Calculated properties

Calculations on SnRuCe (space group C2/m, monoclinic) with r2SCAN meta-GGA yield a mean interband ε2 from 800 to 2500 nm of 28.